{"compound": "thermal ALD of Rh on Rh(111) from Rh(hfac)(CO)2, then chd", "system": "doses: 10 Pa for 2 s then 100 Pa for 10 s, with 5 s purges, chd: 1,3-cyclohexadiene, hfac: hexafluoroacetylacetonate", "method": "a mean-field microkinetic model on rev-vdW-DF2 (worse than guessing on published processes)", "remark": "this model missed its lab check; the model has no sink for the precursor's carbon, so any that stays limits growth; no growth of Rh, with solid C favoured; that may be false, as this functional puts deposition too far uphill", "net Rh growth per cycle (100 °C) [atoms/nm²]": 0.044, "net Rh growth per cycle (300 °C) [atoms/nm²]": 0.00, "net Rh growth per cycle (400 °C) [atoms/nm²]": 0.00}